## Al at the (10-12)[1-210] symmetric tilt grain boundary of hcp Ru, substitutional at the most open Ru site, one solute per 0.69 nm²
r2SCAN meta-GGA results
remark: this method missed its lab check
segregation energy from a substitutional site in bulk Ru (negative if bound): -0.10 eV